Simulation summary

We ran r2SCAN meta-GGA on an O atom (bonded to 2 In and 2 Zn at 1.97 to 2.18 Å) in amorphous In-Zn mixed oxide with a molar In-to-Zn ratio of 5:1 (defect-free, quenched sample 5) (remark: such values missed their lab check; a learned potential made the glass; the sign means little, as η is near 1) and found that its quadrupole coupling C_Q of ¹⁷O is -1.46 MHz and its field-gradient asymmetry η is 0.91.

We ran HSE06 on r²SCAN geometries on an O atom (bonded to 2 In and 1 Ga; 3.09 Å from the defect) at interstitial H (charge +1; as a hydroxyl; nearest metals Ga at 2.5 Å, In at 2.6 Å, Ga at 2.7 Å, In at 2.9 Å and Ga at 2.9 Å) in a-InGaZnO (In:Ga:Zn = 2:3:1) (remark: such values missed their lab check; a learned potential made the glass) and found that its quadrupole coupling C_Q of ¹⁷O is 4.62 MHz.

We ran r2SCAN meta-GGA on an O atom (bonded to 2 In and 2 Zn; 2.92 Å from the defect) (the lower in coupling of 2 such) at an O vacancy (charge +2; the missing O was bonded to 2 In and 2 Zn; nearest metals Zn at 2.3 Å, Zn at 2.3 Å, In at 2.7 Å, In at 3.0 Å and Zn at 3.0 Å) in amorphous In-Zn oxide (In:Zn = 1:2) (remark: such values missed their lab check; a learned potential made the glass) and found that its quadrupole coupling C_Q of ¹⁷O is -2.89 MHz and its field-gradient asymmetry η is 0.72.

When an O atom (bonded to 4 In at 2.12 to 2.36 Å) in amorphous In-Ga-Zn oxide (In:Ga:Zn = 3:1:1) (defect-free, quenched sample 5) is calculated with HSE06 on r²SCAN geometries (remark: such values missed their lab check; a learned potential made the glass), the quadrupole coupling C_Q of ¹⁷O is 3.44 MHz.

We ran LAK on r²SCAN geometries on an O atom (bonded to 1 In, 1 Ga and 2 Zn; 3.15 Å from the defect) at interstitial H (charge -1; as a hydroxyl; nearest metals In at 2.5 Å, In at 2.5 Å, Zn at 2.5 Å, In at 2.8 Å and In at 3.0 Å) in amorphous In-Ga-Zn oxide (In:Ga:Zn = 4:1:1) (remark: such values missed their lab check; a learned potential made the glass; metals trap two of the electrons, and in HSE06 such forms are almost never as stable as charge +1; includes a lasting rearrangement of the glass) and found that its quadrupole coupling C_Q of ¹⁷O is -1.32 MHz.

We ran LAK on r²SCAN geometries on an O atom (bonded to 3 Ga; 2.58 Å from the defect) at an O vacancy holding one H (charge +1; as H on metal; the missing O was bonded to 1 In and 3 Ga; nearest metals Ga at 1.9 Å, Ga at 2.1 Å, Ga at 2.5 Å, In at 2.5 Å and Ga at 3.2 Å) in amorphous In-Ga-Zn oxide (In:Ga:Zn = 1:4:1) (remark: such values missed their lab check; a learned potential made the glass) and found that its quadrupole coupling C_Q of ¹⁷O is 4.99 MHz.

When an O atom (bonded to 1 In and 2 Ga; 3.98 Å from the defect) at interstitial H (charge -1; as a hydroxyl; nearest metals Ga at 2.4 Å, In at 2.6 Å, Ga at 2.7 Å, Ga at 2.9 Å and Ga at 2.9 Å) in amorphous In-Ga mixed oxide with a molar In-to-Ga ratio of 1:5 is calculated with LAK on r²SCAN geometries (remark: such values missed their lab check; a learned potential made the glass; metals trap two of the electrons, and in HSE06 such forms are almost never as stable as charge +1), the quadrupole coupling C_Q of ¹⁷O is 4.24 MHz.

When an O atom (bonded to 2 Ga and 1 Zn; 3.42 Å from the defect) at an O vacancy (charge +2; the missing O was bonded to 2 Ga and 1 Zn; nearest metals Ga at 2.7 Å, Ga at 3.2 Å, Ga at 3.3 Å, Zn at 3.4 Å and Ga at 3.5 Å) in amorphous Ga-Zn mixed oxide with a molar Ga-to-Zn ratio of 1:1 is calculated with r2SCAN meta-GGA (remark: such values missed their lab check; a learned potential made the glass; includes a lasting rearrangement of the glass), the quadrupole coupling C_Q of ¹⁷O is 4.04 MHz and the field-gradient asymmetry η is 0.62.

We ran r2SCAN meta-GGA on an O atom (bonded to 2 In, 1 Ga and 1 Zn; 2.70 Å from the defect) at an O vacancy with one H 2.4 Å away (charge -1; as H on metal; the missing O was bonded to 2 Ga and 1 Zn; the metals nearest to the vacant site are Zn at 1.4 Å, Ga at 1.4 Å, Ga at 2.0 Å, Zn at 3.4 Å and Zn at 3.7 Å) in a-InGaZnO4 obtained at a quenching rate of 3 K ps⁻¹ (remark: such values missed their lab check; a learned potential made the glass; it may ionize in a larger cell; metals trap two of the electrons, and in HSE06 such forms are almost never as stable as charge +1) and found that its quadrupole coupling C_Q of ¹⁷O is 2.51 MHz and its field-gradient asymmetry η is 0.67.

We ran HSE06 on r²SCAN geometries on an O atom (bonded to 2 In and 1 Ga at 1.84 to 2.17 Å) in amorphous In-Ga mixed oxide with a molar In-to-Ga ratio of 2:1 (defect-free, quenched sample 7) (remark: such values missed their lab check; a learned potential made the glass) and found that its quadrupole coupling C_Q of ¹⁷O is 5.19 MHz.

We ran HSE06 on r²SCAN geometries on an O atom (bonded to 4 Zn at 1.96 to 2.03 Å) (the lower in coupling of 2 such) in amorphous Ga-Zn mixed oxide with a molar Ga-to-Zn ratio of 1:5 (defect-free, quenched sample 3) (remark: such values missed their lab check; a learned potential made the glass) and found that its quadrupole coupling C_Q of ¹⁷O is -1.23 MHz.

We ran r2SCAN meta-GGA on an O atom (bonded to 1 In, 2 Ga and 1 Zn at 1.90 to 2.18 Å) in a-InGaZnO (In:Ga:Zn = 1:3:6) (defect-free, quenched sample 5) (remark: such values missed their lab check; a learned potential made the glass) and found that its quadrupole coupling C_Q of ¹⁷O is -1.93 MHz and its field-gradient asymmetry η is 0.57.

When an O atom (bonded to 1 In and 2 Ga; 2.79 Å from the defect) at an O vacancy (charge 0; the missing O was bonded to 3 Ga; nearest metals Ga at 1.6 Å, Ga at 2.0 Å, Ga at 2.1 Å, In at 3.3 Å and Ga at 3.4 Å) in amorphous In-Ga oxide (In:Ga = 1:2) is calculated with HSE06 on r²SCAN geometries (remark: such values missed their lab check; a learned potential made the glass; includes a lasting rearrangement of the glass), the quadrupole coupling C_Q of ¹⁷O is -2.46 MHz.

We ran r2SCAN meta-GGA on an O atom (bonded to 1 In and 2 Ga; 3.39 Å from the defect) at an O vacancy (charge +2; the missing O was bonded to 2 Ga and 1 Zn; nearest metals Zn at 2.6 Å, Ga at 2.9 Å, Ga at 3.0 Å, Zn at 3.1 Å and Zn at 3.2 Å) in a-InGaZnO (In:Ga:Zn = 1:1:2) (remark: such values missed their lab check; a learned potential made the glass; includes a lasting rearrangement of the glass) and found that its quadrupole coupling C_Q of ¹⁷O is 6.74 MHz and its field-gradient asymmetry η is 0.21.

We ran HSE06 on r²SCAN geometries on an O atom (bonded to 2 Ga and 1 Zn; 2.56 Å from the defect) at an O vacancy holding one H (charge -1; as H on metal; the missing O was bonded to 3 Ga; nearest metals Ga at 1.9 Å, Ga at 2.0 Å, Ga at 2.5 Å, Ga at 2.9 Å and Zn at 3.0 Å) in amorphous Ga-Zn oxide (Ga:Zn = 5:1) (remark: such values missed their lab check; a learned potential made the glass; metals trap two of the electrons; includes a lasting rearrangement of the glass) and found that its quadrupole coupling C_Q of ¹⁷O is 4.06 MHz.

When an O atom (bonded to 3 In and 1 Ga at 2.04 to 2.18 Å) in amorphous In-Ga mixed oxide with a molar In-to-Ga ratio of 3:1 (defect-free, quenched sample 7) is calculated with r2SCAN meta-GGA (remark: such values missed their lab check; a learned potential made the glass), the quadrupole coupling C_Q of ¹⁷O is 1.13 MHz and the field-gradient asymmetry η is 0.32.

We ran r2SCAN meta-GGA on an O atom (bonded to 1 In and 3 Ga; 3.38 Å from the defect) at an O vacancy with one H 2.3 Å away (charge -1; as H on metal; the missing O was bonded to 1 In, 2 Ga and 1 Zn; the metals nearest to the vacant site are Ga at 1.6 Å, In at 1.7 Å, Ga at 2.5 Å, Zn at 2.6 Å and In at 3.7 Å) in a-InGaZnO (In:Ga:Zn = 1:2:1) (remark: such values missed their lab check; a learned potential made the glass; metals trap two of the electrons, and in HSE06 such forms are almost never as stable as charge +1) and found that its quadrupole coupling C_Q of ¹⁷O is 3.95 MHz and its field-gradient asymmetry η is 0.57.

We ran r2SCAN meta-GGA on an O atom (bonded to 3 Ga; 3.88 Å from the defect) at interstitial H (charge +1; as a hydroxyl; nearest metals Zn at 2.4 Å, Ga at 2.5 Å, Ga at 2.8 Å, Ga at 2.8 Å and Ga at 2.9 Å) in amorphous Ga-Zn mixed oxide with a molar Ga-to-Zn ratio of 2:1 (remark: such values missed their lab check; a learned potential made the glass; includes a lasting rearrangement of the glass) and found that its quadrupole coupling C_Q of ¹⁷O is 4.38 MHz and its field-gradient asymmetry η is 0.59.

We ran HSE06 on r²SCAN geometries on an O atom (bonded to 2 Ga and 2 Zn; 2.71 Å from the defect) at interstitial H (charge +1; as a hydroxyl; nearest metals Ga at 2.2 Å, Ga at 2.4 Å, Zn at 2.5 Å, In at 3.0 Å and In at 3.0 Å) in a-InGaZnO (In:Ga:Zn = 3:2:1) (remark: such values missed their lab check; a learned potential made the glass) and found that its quadrupole coupling C_Q of ¹⁷O is 3.65 MHz.

When an O atom (bonded to 1 In and 3 Zn; 3.35 Å from the defect) at interstitial H (charge -1; as a hydroxyl; nearest metals Zn at 2.4 Å, Zn at 2.4 Å, Zn at 2.7 Å, Zn at 2.8 Å and Zn at 2.9 Å) in amorphous In-Zn mixed oxide with a molar In-to-Zn ratio of 1:3 is calculated with HSE06 on r²SCAN geometries (remark: such values missed their lab check; a learned potential made the glass; it may ionize in a larger cell; metals trap two of the electrons, and in HSE06 such forms are almost never as stable as charge +1; includes a lasting rearrangement of the glass), the quadrupole coupling C_Q of ¹⁷O is 1.74 MHz.

We ran LAK on r²SCAN geometries on an O atom (bonded to 1 In and 2 Ga; 2.51 Å from the defect) at interstitial H (charge +1; as a hydroxyl; nearest metals In at 2.5 Å, Ga at 2.5 Å, Ga at 2.7 Å, Ga at 3.1 Å and Ga at 3.1 Å) in amorphous In-Ga oxide (In:Ga = 1:1) (remark: such values missed their lab check; a learned potential made the glass; includes a lasting rearrangement of the glass) and found that its quadrupole coupling C_Q of ¹⁷O is 3.78 MHz.

When an O atom (bonded to 2 Ga and 1 Zn; 3.03 Å from the defect) at an O vacancy holding one H (charge -1; as H on metal; the missing O was bonded to 2 Ga and 1 Zn; nearest metals Ga at 1.5 Å, Ga at 1.6 Å, Zn at 2.0 Å, Ga at 3.5 Å and Zn at 3.5 Å) in a-InGaZnO (In:Ga:Zn = 1:3:2) is calculated with HSE06 on r²SCAN geometries (remark: such values missed their lab check; a learned potential made the glass; metals trap two of the electrons, and in HSE06 such forms are almost never as stable as charge +1; the sign means little, as η is near 1), the quadrupole coupling C_Q of ¹⁷O is -3.85 MHz.

We ran LAK on r²SCAN geometries on an O atom (neighbours In at 2.11 Å (which has 5 O), In at 2.20 Å (5 O), In at 2.21 Å (5 O), In at 2.30 Å (4 O); 2.7 Å from the defect) at an O vacancy (charge 0; the missing O was bonded to 4 In; nearest metals In at 1.5 Å, In at 1.9 Å, In at 2.4 Å, In at 2.6 Å and In at 3.7 Å) in amorphous In-Ga-Zn oxide (In:Ga:Zn = 10:1:1) (remark: such values missed their lab check; a learned potential made the glass; includes a lasting rearrangement of the glass) and found that its quadrupole coupling C_Q of ¹⁷O is 3.03 MHz and its field-gradient asymmetry η is 0.62.

When an O atom (bonded to 3 In; 2.58 Å from the defect) at interstitial H (charge -1; as H on metal; nearest metals Zn at 1.6 Å, Zn at 1.8 Å, Zn at 2.9 Å, In at 2.9 Å and In at 3.1 Å) in amorphous In-Zn mixed oxide with a molar In-to-Zn ratio of 2:1 is calculated with HSE06 on r²SCAN geometries (remark: such values missed their lab check; a learned potential made the glass; usually not the lowest form at this charge), the quadrupole coupling C_Q of ¹⁷O is 6.63 MHz.